We ran DFT-PBE on alpha-Ta2C (space group P-3m1) and found that its DOS within ~0.2 eV of EF is 0.235 states/eV per atom and its ⟨vF⟩ is 4.496 10⁵ m/s.